Cl3La3O6Pu [P21, No. 4]
functional: r2SCAN+U
E_VBM − E_VBM(opposite spin): 0.37 eV
onset of opposite-spin states above the bottom of the conduction band: 1.09 eV

AmH9Re [P63/mmc, No. 194]
functional: r2SCAN
E_VBM − E_VBM(opposite spin): 3.26 eV
onset of opposite-spin states above the bottom of the conduction band: 0.46 eV